Relaxed structures from a DFT study of a regular Al-O bond near the interface of orthorhombic HfO2(100) on amorphous Al2O3

They can include metastable forms and reference structures, such as a clean host or a free molecule. Learned potentials proposed many of the starting structures, and made any amorphous part.

A reaction's end (Al54H2Hf50O181), relaxed in r2SCAN:
287
Lattice="11.2608 0 0 0.0512 11.2991 0 0 0 24.4026" pbc="T T T"
O 7.087 3.957 0.04
O 6.175 1.59 0.09
O 3.611 8.162 0.111
O 7.474 8.697 0.127
O 4.495 10.74 0.096
O 1.386 3.416 0.161
O 4.668 4.474 0.231
O 8.584 6.113 0.153
O 10.053 10.062 0.367
O 8.954 2.184 0.504
O 11.085 6.468 0.528
O 1.821 10.964 0.537
Hf 6.406 11.058 0.939
Hf 1.897 1.673 1.128
Hf 8.826 4.248 1.136
Hf 4.127 6.376 1.053
Hf 11.057 8.342 1.213
Hf 1.065 5.072 1.416
Hf 9.842 0.626 1.547
Hf 5.516 3.031 1.456
Hf 7.515 7.199 1.5
Hf 3.247 9.7 1.461
O 3.763 1.798 1.817
O 8.151 10.896 1.97
O 10.598 4.024 2.072
O 1.541 8.546 2.066
O 5.9 6.141 2.22
O 9.426 7.901 2.402
O 0.433 1.141 2.49
O 7.298 3.398 2.547
O 2.805 5.62 2.519
O 5.094 10.169 2.46
O 6.048 1.197 2.677
O 3.858 7.957 2.716
O 1.631 3.376 2.758
O 8.338 5.645 2.771
O 10.56 10.216 2.83
O 0.399 6.343 3.128
O 7.09 8.498 3.124
O 2.658 10.865 3.146
O 9.374 1.743 3.228
O 4.878 3.91 3.232
Hf 4.339 0.629 3.707
Hf 8.787 9.62 3.687
Hf 11.11 2.88 3.764
Hf 6.576 5.103 3.844
Hf 2.116 7.394 3.772
Hf 7.527 1.823 4.064
Hf 3.061 4.062 4.102
Hf 9.846 6.335 4.061
Hf 5.311 8.61 4.081
Hf 0.812 10.847 4.094
O 3.155 1.991 4.618
O 0.938 8.801 4.645
O 7.682 11.046 4.62
O 9.947 4.297 4.653
O 5.415 6.559 4.692
O 0.14 1.279 5.12
O 2.396 5.806 5.119
O 9.171 8.072 5.072
O 4.665 10.353 5.106
O 6.899 3.522 5.173
O 5.766 1.286 5.335
O 8.046 5.801 5.349
O 1.292 3.528 5.369
O 3.533 8.082 5.357
O 10.313 10.321 5.397
O 8.775 2.003 5.833
O 4.297 4.264 5.85
O 11.053 6.534 5.813
O 6.567 8.806 5.816
O 2.058 11.032 5.845
Hf 1.934 1.776 6.38
Hf 8.697 4.06 6.388
Hf 4.193 6.33 6.388
Hf 10.954 8.588 6.373
Hf 6.472 10.85 6.366
Hf 9.929 0.598 6.708
Hf 5.463 2.845 6.727
Hf 0.952 5.111 6.705
Hf 7.721 7.378 6.695
Hf 3.239 9.643 6.731
O 6.032 6.213 7.247
O 3.756 1.67 7.28
O 10.525 3.929 7.273
O 1.514 8.517 7.282
O 8.273 10.74 7.288
O 0.46 1.095 7.727
O 2.726 5.62 7.705
O 9.491 7.909 7.744
O 7.237 3.379 7.752
O 5.038 10.137 7.777
O 8.404 5.624 7.94
O 6.115 1.114 7.989
O 1.607 3.35 8.005
O 3.87 7.896 7.978
O 10.609 10.14 7.997
O 0.376 6.238 8.421
O 9.365 1.717 8.481
O 4.887 3.93 8.481
O 7.149 8.436 8.461
O 2.683 10.729 8.499
Hf 4.368 0.546 9.017
Hf 11.063 2.827 9.008
Hf 6.584 5.121 8.984
Hf 2.095 7.34 8.986
Hf 8.815 9.656 9.048
Hf 3.082 3.975 9.336
Hf 9.827 6.362 9.31
Hf 0.815 10.763 9.286
Hf 7.553 1.81 9.389
Hf 5.356 8.512 9.386
O 5.314 6.467 9.82
O 3.18 1.927 9.904
O 10.006 4.321 9.936
O 0.927 8.762 9.903
O 7.654 11.075 9.928
O 2.399 5.69 10.23
O 0.155 1.181 10.31
O 6.923 3.549 10.341
O 9.237 8.082 10.412
O 8.006 5.84 10.496
O 4.705 10.277 10.483
O 1.3 3.422 10.649
O 3.483 8.006 10.641
O 10.255 10.372 10.6
O 5.696 1.306 10.667
O 6.712 8.825 11.003
O 8.772 1.964 11.142
O 11.087 6.598 11.05
O 4.293 4.216 11.213
O 2.083 10.866 11.175
Hf 1.873 1.539 11.492
Hf 8.562 4.096 11.59
Hf 4.041 6.244 11.627
Hf 11.006 8.714 11.63
Hf 6.484 10.798 11.669
Hf 0.768 5.014 11.785
Hf 7.827 7.368 11.933
Hf 9.978 0.618 12.142
Hf 3.372 9.497 12.088
Hf 5.326 2.726 12.158
O 5.867 6.767 12.326
O 10.39 3.876 12.479
O 8.389 10.619 12.645
O 3.392 1.98 12.723
O 2.242 5.959 12.708
O 1.48 8.525 12.779
O 0.446 1.582 12.943
O 7.085 3.365 12.94
H 10.375 5.915 12.908
O 8.313 5.647 13.044
O 5.2 9.737 13.147
O 11.041 10.32 13.096
O 6.076 0.91 13.162
O 9.688 8.047 13.163
H 10.923 5.92 13.409
O 3.797 7.656 13.404
O 1.32 3.92 13.833
O 7.374 8.206 13.806
O 9.403 1.907 13.907
Al 10.941 2.932 13.908
Al 5.603 7.776 13.862
O 2.883 10.462 13.855
Al 8.657 9.483 14.034
Al 2.864 2.953 14.111
O 4.411 3.811 14.071
Al 2.111 7.152 14.09
Al 1.209 9.945 14.157
Al 7.914 2.723 14.336
Al 7.684 5.74 14.703
Al 6.384 0.35 14.793
O 5.937 6.072 14.787
O 0.403 6.477 14.864
Al 10.181 7.408 14.854
Al 4.189 9.943 14.997
Al 4.502 5.139 15.188
O 7.761 10.526 15.22
O 2.796 5.777 15.349
O 1.68 8.508 15.259
O 8.086 4.14 15.387
O 10.009 9.099 15.426
O 6.966 1.832 15.466
O 2.29 2.273 15.542
Al 1.012 4.904 15.46
O 5.237 8.508 15.463
O 10.773 3.846 15.553
O 0.802 11.029 15.6
O 8.88 6.606 15.727
O 5.003 0.024 15.767
Al 1.67 1.009 16.479
O 3.243 9.97 16.538
Al 9.35 3.987 16.64
Al 11.021 10.016 16.578
O 4.466 4.848 16.942
Al 2.241 8.651 16.942
Al 8.213 10.278 16.914
Al 6.1 8.136 16.968
Al 7.306 1.989 17.16
O 9.052 2.334 17.261
O 1.223 5.136 17.273
O 7.841 8.615 17.302
O 6.628 6.455 17.422
O 9.795 10.901 17.44
Al 2.958 5.641 17.472
Al 4.355 11.023 17.466
O 7.275 0.299 17.719
O 0.48 1.435 17.737
Al 8.528 6.876 17.657
O 3.109 7.372 17.739
O 2.826 0.755 17.811
O 0.745 9.183 17.793
O 6.439 3.204 17.924
Al 5.95 4.849 17.901
O 5.347 9.419 17.89
O 8.956 5.072 17.976
Al 10.082 1.227 18.21
O 10.315 7.145 18.217
Al 0.246 5.846 18.581
O 5.053 0.3 19.004
Al 1.666 1.139 19.144
O 3.141 5.37 19.301
Al 0.055 8.336 19.272
Al 6.895 0.118 19.44
O 1.232 7.008 19.468
Al 4.993 9.243 19.575
O 1.679 2.883 19.733
O 5.851 4.955 19.661
O 7.967 6.817 19.702
Al 3.069 7.251 19.742
O 10.159 2.14 19.765
O 10.816 4.76 19.78
O 3.213 9.211 19.806
Al 9.01 5.146 19.949
O 4.985 7.503 19.851
O 0.545 11.187 19.943
O 8.751 0.196 19.997
O 9.796 8.896 20.111
Al 3.059 3.906 20.233
O 4.444 2.852 20.299
O 8.093 3.71 20.312
Al 6.289 6.476 20.325
O 6.424 9.993 20.338
Al 4.451 1.105 20.436
O 6.78 1.633 20.357
Al 0.09 3.225 20.406
Al 6.255 3.389 20.442
O 2.766 0.588 20.488
Al 8.568 1.987 20.628
Al 10.232 10.58 20.638
Al 2.057 10.246 20.723
O 0.825 8.946 20.954
Al 8.879 7.7 21.129
O 9.276 5.996 21.566
O 3.03 7.181 21.787
O 2.53 4.306 21.928
O 5 0.326 21.958
O 7.719 8.71 22.037
O 0.222 2.771 22.11
O 6.393 6.259 22.063
Al 6.322 10.282 22.087
O 6.187 3.522 22.26
O 8.704 2.07 22.396
O 0.471 6.345 22.427
Al 0.29 8.103 22.389
O 2.771 10.101 22.404
O 10.275 10.573 22.39
O 5.279 8.894 22.539
Al 2.134 5.908 22.633
Al 3.58 8.554 22.791
Al 1.799 2.996 22.9
O 9.84 7.993 22.887
Al 3.65 0.167 23.104
Al 6.56 7.776 23.103
Al 10.021 6.005 23.285
O 2.736 1.622 23.398
Al 7.239 2.489 23.36
Al 10.151 2.479 23.41
Al 6.02 4.978 23.384
Al 8.823 9.58 23.39
O 7.42 10.868 23.379
O 10.003 4.23 23.772
O 0.832 8.92 23.818
Al 0.28 10.668 23.793
O 11.127 1.123 24.221
O 5.884 6.677 24.317
O 2.417 5.84 24.361

A reaction's end (Al54H2Hf50O181), relaxed in r2SCAN:
287
Lattice="11.2608 0 0 0.0512 11.2991 0 0 0 24.4026" pbc="T T T"
O 7.088 3.95 0.028
O 6.172 1.583 0.091
O 3.605 8.153 0.11
O 7.458 8.694 0.124
O 4.495 10.73 0.091
O 1.386 3.403 0.174
O 4.666 4.467 0.233
O 8.583 6.104 0.158
O 10.048 10.045 0.365
O 8.955 2.174 0.504
O 11.084 6.459 0.529
O 1.821 10.951 0.531
Hf 6.411 11.051 0.934
Hf 1.91 1.659 1.131
Hf 8.828 4.239 1.138
Hf 4.131 6.371 1.053
Hf 11.067 8.332 1.214
Hf 1.07 5.068 1.422
Hf 9.849 0.62 1.545
Hf 5.525 3.03 1.458
Hf 7.521 7.197 1.498
Hf 3.257 9.696 1.463
O 3.774 1.799 1.817
O 8.157 10.894 1.963
O 10.603 4.023 2.07
O 1.554 8.544 2.062
O 5.912 6.137 2.215
O 9.436 7.9 2.402
O 0.444 1.141 2.487
O 7.31 3.4 2.542
O 2.817 5.622 2.521
O 5.107 10.172 2.455
O 6.063 1.201 2.68
O 3.875 7.96 2.713
O 1.641 3.381 2.767
O 8.351 5.647 2.777
O 10.572 10.218 2.829
O 0.415 6.349 3.126
O 7.107 8.502 3.12
O 2.674 10.876 3.138
O 9.389 1.746 3.224
O 4.895 3.914 3.232
Hf 4.355 0.638 3.708
Hf 8.802 9.622 3.685
Hf 11.125 2.884 3.764
Hf 6.593 5.11 3.847
Hf 2.135 7.399 3.774
Hf 7.546 1.833 4.064
Hf 3.079 4.072 4.106
Hf 9.863 6.344 4.064
Hf 5.331 8.622 4.08
Hf 0.827 10.856 4.092
O 3.179 2.003 4.616
O 0.963 8.813 4.639
O 7.71 11.059 4.616
O 9.978 4.308 4.655
O 5.445 6.575 4.685
O 0.167 1.292 5.117
O 2.423 5.818 5.122
O 9.199 8.085 5.073
O 4.692 10.366 5.103
O 6.929 3.534 5.171
O 5.795 1.298 5.341
O 1.319 3.541 5.382
O 8.081 5.813 5.355
O 3.562 8.094 5.35
O 10.343 10.336 5.4
O 8.811 2.021 5.828
O 4.331 4.282 5.842
O 11.082 6.547 5.814
O 6.601 8.822 5.811
O 2.088 11.048 5.835
Hf 1.962 1.79 6.384
Hf 8.736 4.074 6.389
Hf 4.239 6.345 6.388
Hf 10.985 8.603 6.376
Hf 6.512 10.867 6.366
Hf 9.968 0.621 6.71
Hf 5.497 2.869 6.728
Hf 0.986 5.131 6.713
Hf 7.76 7.397 6.7
Hf 3.275 9.665 6.719
O 6.084 6.222 7.231
O 3.789 1.699 7.272
O 10.555 3.96 7.289
O 1.552 8.538 7.273
O 8.309 10.771 7.292
O 0.496 1.116 7.723
O 7.277 3.399 7.749
O 2.768 5.642 7.704
O 9.534 7.924 7.748
O 5.076 10.171 7.768
O 6.157 1.146 8.004
O 1.633 3.379 8.024
O 8.45 5.645 7.962
O 3.923 7.92 7.959
O 10.646 10.162 7.992
O 0.421 6.258 8.436
O 7.199 8.485 8.448
O 9.406 1.747 8.48
O 4.925 3.963 8.47
O 2.725 10.753 8.483
Hf 4.404 0.592 9.011
Hf 11.094 2.865 9.032
Hf 6.653 5.123 8.985
Hf 2.148 7.372 8.976
Hf 8.862 9.681 9.045
Hf 3.114 4.014 9.338
Hf 9.884 6.364 9.337
Hf 0.861 10.778 9.28
Hf 7.609 1.85 9.405
Hf 5.404 8.578 9.36
O 5.421 6.52 9.775
O 3.207 1.968 9.891
O 0.959 8.768 9.89
O 10.022 4.325 9.973
O 7.723 11.12 9.952
O 2.451 5.743 10.23
O 0.192 1.201 10.287
O 7.025 3.585 10.348
O 9.282 8.097 10.406
O 8.062 5.865 10.541
O 4.759 10.335 10.452
O 3.573 8.055 10.606
O 10.308 10.371 10.595
O 5.738 1.355 10.682
O 1.324 3.479 10.707
O 6.73 8.858 11.009
O 4.415 4.228 11.144
O 11.109 6.582 11.113
O 2.124 10.918 11.135
O 8.882 2.042 11.16
Hf 1.896 1.595 11.468
Hf 4.214 6.273 11.526
Hf 8.646 4.168 11.647
Hf 11.043 8.685 11.629
Hf 6.506 10.846 11.675
Hf 0.937 5.126 11.932
Hf 7.885 7.412 11.949
Hf 3.408 9.564 12.048
Hf 10.007 0.607 12.104
Hf 5.357 2.763 12.185
O 5.954 6.746 12.353
O 1.595 8.54 12.637
O 8.417 10.659 12.63
O 3.424 1.963 12.714
O 10.46 4.162 12.709
O 2.694 5.723 12.713
O 0.437 1.602 12.902
O 7.111 3.451 12.961
O 8.345 5.722 13.128
O 5.184 9.915 13.147
O 11.064 10.276 13.083
O 6.176 0.991 13.175
O 9.671 8.055 13.168
H 0.684 6.463 13.348
O 3.859 7.756 13.388
O 9.402 1.91 13.848
O 7.337 8.309 13.755
Al 10.955 2.895 13.923
O 1.371 3.871 13.902
Al 2.184 7.097 13.851
Al 5.638 7.707 13.896
O 2.836 10.422 13.852
Al 8.612 9.554 14.028
O 4.427 3.724 14.143
Al 1.192 9.862 14.14
Al 2.891 2.859 14.151
Al 7.906 2.68 14.319
H 10.521 5.439 14.359
Al 7.598 5.644 14.732
Al 6.324 0.373 14.811
O 5.855 6.018 14.793
Al 9.906 7.417 14.878
Al 4.201 9.914 14.923
O 10.914 5.963 15.094
Al 4.377 5.121 15.172
O 1.444 8.271 15.153
O 7.71 10.559 15.224
O 2.646 5.772 15.317
O 8.185 4.095 15.379
O 5.279 8.507 15.448
O 9.877 9.099 15.446
O 6.934 1.851 15.483
Al 1.001 4.744 15.53
O 2.302 2.162 15.567
O 0.752 10.939 15.585
O 10.853 3.537 15.663
O 4.936 0.005 15.768
O 8.552 6.728 15.764
O 3.175 9.837 16.411
Al 1.579 0.934 16.479
Al 10.939 9.983 16.574
Al 9.391 3.863 16.682
Al 2.138 8.542 16.82
O 4.351 4.838 16.932
Al 8.145 10.254 16.915
Al 6.043 8.112 16.992
Al 7.24 1.975 17.184
O 1.167 5.1 17.305
O 8.979 2.27 17.357
O 7.744 8.625 17.393
Al 4.253 10.916 17.435
Al 2.88 5.624 17.532
O 6.519 6.43 17.481
O 9.729 10.854 17.45
O 7.189 0.273 17.703
O 0.399 1.374 17.745
Al 8.435 6.853 17.675
O 3.031 7.35 17.725
O 0.695 9.128 17.738
O 2.715 0.594 17.808
O 6.353 3.199 17.916
Al 5.829 4.83 17.916
O 8.986 5.042 17.947
O 5.225 9.371 17.886
O 10.245 7.15 18.194
Al 10.007 1.141 18.299
Al 0.148 5.833 18.573
O 4.97 0.242 18.995
Al 1.594 1.097 19.137
Al 11.267 8.324 19.247
O 3.097 5.362 19.331
Al 6.829 0.1 19.416
O 1.166 6.985 19.453
Al 4.942 9.236 19.587
O 1.649 2.861 19.711
O 5.771 4.926 19.68
O 7.931 6.768 19.696
O 10.146 2.139 19.807
O 10.778 4.752 19.806
Al 3.009 7.254 19.753
O 3.165 9.19 19.827
O 8.752 0.205 19.92
O 4.937 7.492 19.858
O 0.483 11.144 19.927
Al 8.974 5.121 19.957
O 9.75 8.873 20.107
Al 3.025 3.88 20.238
O 6.755 1.606 20.341
O 4.401 2.811 20.294
O 8.04 3.694 20.293
Al 6.238 6.452 20.315
O 6.401 9.972 20.326
Al 4.379 1.065 20.422
Al 0.078 3.222 20.42
Al 6.207 3.358 20.44
O 2.692 0.572 20.494
Al 8.54 1.984 20.62
Al 10.186 10.548 20.638
Al 2.008 10.223 20.729
O 0.781 8.923 20.948
Al 8.847 7.674 21.131
O 9.236 5.972 21.574
O 2.985 7.173 21.788
O 4.96 0.299 21.938
O 2.51 4.287 21.932
O 7.693 8.693 22.032
O 0.218 2.759 22.12
O 6.362 6.247 22.055
Al 6.294 10.267 22.077
O 6.157 3.501 22.258
O 8.683 2.061 22.389
O 0.446 6.316 22.428
Al 0.268 8.075 22.384
O 2.736 10.089 22.407
O 10.234 10.56 22.387
O 5.25 8.879 22.528
Al 2.112 5.888 22.638
Al 3.549 8.542 22.791
Al 1.787 2.981 22.914
O 9.818 7.975 22.877
Al 3.627 0.147 23.108
Al 6.534 7.766 23.095
Al 10.004 5.987 23.285
O 2.733 1.611 23.404
Al 7.222 2.482 23.353
Al 10.136 2.464 23.406
Al 6.008 4.966 23.379
Al 8.806 9.566 23.388
O 7.399 10.857 23.362
O 9.993 4.215 23.769
O 0.817 8.903 23.805
Al 0.266 10.651 23.786
O 11.119 1.104 24.211
O 5.883 6.666 24.314
O 2.415 5.831 24.361

A reaction's end (Al54H2Hf50O181), relaxed in HSE06:
287
Lattice="11.2608 0 0 0.0512 11.2991 0 0 0 24.4026" pbc="T T T"
O 7.088 3.958 0.05
O 6.182 1.595 0.093
O 3.61 8.157 0.112
O 7.49 8.678 0.114
O 4.489 10.742 0.094
O 1.381 3.406 0.162
O 4.678 4.482 0.234
O 8.589 6.103 0.158
O 10.047 10.056 0.37
O 8.951 2.189 0.497
O 11.087 6.467 0.526
O 1.815 10.963 0.529
Hf 6.397 11.067 0.939
Hf 1.897 1.665 1.123
Hf 8.829 4.245 1.137
Hf 4.131 6.373 1.054
Hf 11.056 8.335 1.212
Hf 1.065 5.069 1.415
Hf 9.839 0.624 1.548
Hf 5.517 3.032 1.459
Hf 7.522 7.197 1.498
Hf 3.241 9.7 1.458
O 3.761 1.805 1.818
O 8.144 10.905 1.968
O 10.599 4.034 2.078
O 1.535 8.56 2.072
O 5.901 6.163 2.227
O 9.425 7.906 2.406
O 0.429 1.148 2.487
O 2.799 5.63 2.518
O 5.084 10.179 2.456
O 7.292 3.406 2.552
O 6.043 1.205 2.679
O 3.851 7.967 2.717
O 1.628 3.385 2.76
O 8.335 5.649 2.772
O 10.547 10.233 2.836
O 0.398 6.358 3.119
O 7.088 8.511 3.112
O 2.655 10.881 3.135
O 9.373 1.756 3.219
O 4.877 3.927 3.224
Hf 4.335 0.629 3.705
Hf 8.779 9.62 3.684
Hf 11.109 2.881 3.762
Hf 6.574 5.106 3.841
Hf 2.112 7.396 3.77
Hf 7.529 1.826 4.066
Hf 3.061 4.064 4.102
Hf 9.846 6.336 4.064
Hf 5.311 8.609 4.08
Hf 0.81 10.848 4.095
O 3.167 2.002 4.624
O 7.693 11.056 4.625
O 9.958 4.306 4.659
O 5.425 6.57 4.699
O 0.946 8.811 4.651
O 0.148 1.283 5.117
O 2.403 5.81 5.118
O 9.178 8.076 5.072
O 4.673 10.354 5.102
O 6.905 3.526 5.171
O 5.774 1.288 5.338
O 8.053 5.805 5.348
O 1.3 3.531 5.37
O 3.539 8.085 5.358
O 10.326 10.326 5.404
O 8.786 2.013 5.825
O 4.307 4.275 5.843
O 11.063 6.544 5.807
O 6.579 8.817 5.806
O 2.07 11.043 5.837
Hf 1.936 1.778 6.378
Hf 8.699 4.062 6.386
Hf 4.195 6.332 6.387
Hf 10.955 8.591 6.374
Hf 6.473 10.85 6.364
Hf 9.928 0.601 6.709
Hf 5.461 2.848 6.726
Hf 0.952 5.114 6.705
Hf 7.72 7.381 6.696
Hf 3.237 9.646 6.731
O 3.756 1.686 7.288
O 10.528 3.944 7.279
O 6.034 6.229 7.252
O 1.514 8.535 7.291
O 8.273 10.757 7.296
O 0.457 1.104 7.723
O 7.233 3.388 7.744
O 2.723 5.633 7.703
O 9.488 7.917 7.745
O 5.034 10.148 7.774
O 8.402 5.633 7.939
O 6.111 1.122 7.993
O 1.607 3.36 8.006
O 3.869 7.906 7.98
O 10.606 10.149 8.001
O 0.378 6.253 8.416
O 9.367 1.733 8.474
O 4.889 3.944 8.476
O 7.149 8.452 8.454
O 2.684 10.745 8.493
Hf 4.367 0.55 9.018
Hf 11.065 2.831 9.004
Hf 6.588 5.123 8.98
Hf 2.095 7.343 8.984
Hf 8.815 9.658 9.049
Hf 3.087 3.974 9.339
Hf 9.829 6.363 9.311
Hf 0.817 10.763 9.287
Hf 7.558 1.809 9.388
Hf 5.357 8.512 9.387
O 5.324 6.475 9.825
O 3.192 1.936 9.916
O 10.021 4.332 9.941
O 0.938 8.771 9.912
O 7.663 11.082 9.939
O 2.412 5.694 10.229
O 0.169 1.185 10.302
O 6.949 3.553 10.324
O 9.242 8.085 10.414
O 8.016 5.842 10.495
O 4.714 10.279 10.482
O 1.307 3.429 10.648
O 3.493 8.01 10.642
O 10.265 10.375 10.604
O 5.705 1.311 10.675
O 11.094 6.606 11.045
O 6.721 8.832 10.998
O 8.789 1.972 11.135
O 4.305 4.219 11.217
O 2.095 10.876 11.176
Hf 1.87 1.547 11.492
Hf 8.565 4.093 11.586
Hf 4.044 6.247 11.626
Hf 11.008 8.715 11.632
Hf 6.485 10.797 11.67
Hf 0.769 5.021 11.782
Hf 7.822 7.367 11.933
Hf 9.978 0.618 12.148
Hf 3.371 9.496 12.092
Hf 5.311 2.717 12.174
O 5.866 6.777 12.328
O 10.395 3.895 12.479
O 3.381 1.991 12.733
O 2.242 5.963 12.707
O 8.391 10.625 12.657
O 1.483 8.528 12.784
O 0.437 1.594 12.935
O 7.083 3.356 12.932
H 10.364 5.909 12.911
O 8.309 5.648 13.04
O 5.199 9.732 13.145
O 11.05 10.322 13.095
O 6.067 0.903 13.169
O 9.684 8.053 13.162
H 10.929 5.951 13.394
O 3.797 7.656 13.404
O 1.319 3.924 13.841
O 7.375 8.202 13.806
O 9.404 1.922 13.897
Al 10.939 2.946 13.903
Al 5.603 7.779 13.862
O 2.886 10.452 13.861
Al 8.654 9.48 14.037
Al 2.856 2.957 14.125
O 4.403 3.809 14.085
Al 2.112 7.153 14.09
Al 1.212 9.936 14.161
Al 7.911 2.723 14.331
Al 7.679 5.744 14.697
Al 6.383 0.342 14.796
O 5.932 6.071 14.786
Al 10.174 7.408 14.848
O 0.399 6.484 14.856
Al 4.189 9.932 15.002
Al 4.496 5.144 15.194
O 7.758 10.518 15.225
O 1.682 8.502 15.263
O 8.081 4.141 15.376
O 2.789 5.776 15.35
O 10.007 9.098 15.425
O 6.977 1.82 15.462
O 2.283 2.26 15.544
O 10.768 3.857 15.547
Al 1.005 4.914 15.458
O 5.243 8.505 15.465
O 0.807 11.017 15.606
O 8.878 6.603 15.723
O 5.004 0.011 15.771
Al 1.674 0.997 16.482
O 3.248 9.956 16.543
Al 9.342 3.994 16.629
Al 11.022 10.007 16.579
O 4.463 4.861 16.946
Al 2.238 8.643 16.945
Al 8.216 10.276 16.917
Al 6.108 8.136 16.969
Al 7.314 1.989 17.156
O 9.058 2.337 17.249
O 1.216 5.14 17.27
O 7.844 8.613 17.305
O 6.63 6.458 17.425
O 9.799 10.9 17.438
Al 2.95 5.638 17.479
Al 4.357 11.013 17.469
O 7.29 0.302 17.726
O 0.487 1.421 17.74
Al 8.528 6.87 17.661
O 3.099 7.365 17.748
O 2.824 0.738 17.812
O 0.738 9.168 17.792
O 6.446 3.214 17.892
Al 5.95 4.851 17.901
O 5.351 9.412 17.898
O 8.958 5.071 17.971
Al 10.086 1.23 18.193
O 10.311 7.135 18.229
Al 0.24 5.837 18.584
O 5.058 0.309 18.993
Al 1.667 1.121 19.147
O 3.133 5.357 19.304
Al 0.055 8.325 19.277
Al 6.89 0.116 19.443
O 1.227 6.996 19.471
Al 4.99 9.223 19.58
O 1.677 2.864 19.741
O 5.855 4.944 19.661
O 7.966 6.805 19.707
Al 3.063 7.24 19.746
O 10.151 2.12 19.759
O 10.812 4.74 19.772
O 3.214 9.195 19.811
Al 9.011 5.139 19.947
O 4.983 7.486 19.854
O 8.736 0.182 20.022
O 0.547 11.173 19.952
O 9.801 8.886 20.117
Al 3.052 3.895 20.239
O 4.441 2.848 20.317
O 8.095 3.701 20.312
Al 6.291 6.464 20.33
O 6.404 9.995 20.343
Al 4.454 1.098 20.433
O 6.775 1.634 20.356
Al 0.083 3.205 20.401
O 2.772 0.569 20.483
Al 6.257 3.386 20.459
Al 8.563 1.975 20.63
Al 10.229 10.57 20.642
Al 2.059 10.231 20.724
O 0.826 8.935 20.955
Al 8.88 7.69 21.132
O 9.284 5.99 21.561
O 3.029 7.171 21.792
O 2.514 4.3 21.929
O 4.993 0.321 21.959
O 7.718 8.705 22.028
O 0.213 2.762 22.107
O 6.397 6.255 22.066
Al 6.312 10.277 22.092
O 6.199 3.525 22.272
O 8.702 2.068 22.398
O 0.47 6.348 22.433
Al 0.282 8.104 22.391
O 2.772 10.089 22.403
O 10.273 10.555 22.393
O 5.28 8.884 22.543
Al 2.129 5.903 22.638
Al 3.582 8.545 22.792
Al 1.786 2.989 22.9
O 9.834 7.984 22.885
Al 3.64 0.16 23.099
Al 6.566 7.771 23.101
Al 10.023 6.001 23.286
O 2.725 1.615 23.395
Al 7.251 2.495 23.371
Al 10.147 2.479 23.41
Al 6.029 4.98 23.393
Al 8.816 9.569 23.388
O 7.407 10.852 23.386
O 10.004 4.228 23.775
O 0.822 8.919 23.821
Al 0.267 10.661 23.795
O 11.115 1.115 24.221
O 5.892 6.675 24.318
O 2.421 5.829 24.362
